DFT results

first transition state in the aqueous cleavage of the Si-As bond of SiH2(OH)-AsH2 (a cluster model of arsenic-doped silicon) by HF with H3O⁺, 3 further explicit waters, etchant at 1 mol/L, its parts already together, associative path; at this point: Si-F forms and 3 H transfers
functional: B3LYP-D4/C-PCM
Si-As distance (bond to the leaving group): 2.382 Å
magnitude of the imaginary frequency: 233 cm-1
Si-F distance (forming bond): 2.206 Å
angle between the forming bond and the bond to the leaving group: 85 degrees